DFT (PBEsol) predicts that hexagonal Li3Bi in P63/mmc (+0.8% [11-20] uniaxial strain) has a lowest optical phonon at the zone centre (negative if imaginary) of 37.50 cm⁻¹.

DFT (PBE) predicts that tetragonal NaMgSb in P4/nmm (-2.4% (001) biaxial strain) has a lowest optical phonon at the zone centre (negative if imaginary) of 73.24 cm⁻¹.

PET-OMAD-S (machine-learned potential) gives hexagonal La2PtAgGe2 in P-6m2 a lowest optical phonon at the zone centre (negative if imaginary) of 50.15 cm⁻¹.

DFT (PBEsol) predicts that orthorhombic Na2SiO3 in Cmc21 has a lowest optical phonon at the zone centre (negative if imaginary) of 135.3 cm⁻¹, a mean electronic relative permittivity of 2.454 and a long-wavelength refractive index (mean over directions) of 1.567. Measurements on it find a refractive index of 1.52 (orthorhombic, single listed value).

DFT (PBE) gives trigonal Te a lowest optical phonon at the zone centre (negative if imaginary) of 82.01 cm⁻¹.

MACE-MPA-0 (machine-learned potential) predicts that MgSiAs2 in R-3m (+3% biaxial strain in the (0001) plane) has a lowest optical phonon at the zone centre (negative if imaginary) of 112.7 cm⁻¹.

DFT (PBE) gives a 2D slab of ZrTiSe2Te2 a lowest optical phonon at the zone centre (negative if imaginary) of 41.24 cm⁻¹.

DFT (PBE) predicts that zinc-blende InP (-1% (001) biaxial strain) has a lowest optical phonon at the zone centre (negative if imaginary) of 286.1 cm⁻¹.

PET-MAD-S 1.6+D3(BJ) (machine-learned potential) predicts that AuAlSSe in Cc has a lowest optical phonon at the zone centre (negative if imaginary) of 55.95 cm⁻¹.

MACE-MPA-0 (machine-learned potential) predicts that orthorhombic Ge3Si5 in Cmm2 (+0.8% [010] uniaxial strain) has a lowest optical phonon at the zone centre (negative if imaginary) of 106.4 cm⁻¹.

DFT (r2SCAN) gives a 2D slab of TlI a lowest optical phonon at the zone centre (negative if imaginary) of 20.31 cm⁻¹.

PET-OMat-S (machine-learned potential) predicts that rhombohedral In4GaAsSb4 in R-3m has a lowest optical phonon at the zone centre (negative if imaginary) of 24.37 cm⁻¹.

DFT (PBEsol) gives CuPt-ordered InGaP2 (+0.5% [0001] uniaxial strain) a lowest optical phonon at the zone centre (negative if imaginary) of 62.95 cm⁻¹.

BLYP predicts that tetragonal ZrTiCo2Sb2 in P-4m2 has a lowest optical phonon at the zone centre (negative if imaginary) of 96.90 cm⁻¹.

GFN1-xTB (tight binding) gives Ru7Ni in P4/mmm (remark: doubtful: it relaxed to a cell whose proportions differ from the given one's by over 8%) a lowest optical phonon at the zone centre (negative if imaginary) of -171.0 cm⁻¹.

PET-MAD-S 1.6 (machine-learned potential) predicts that L12 LaSn3 has a lowest optical phonon at the zone centre (negative if imaginary) of 45.37 cm⁻¹.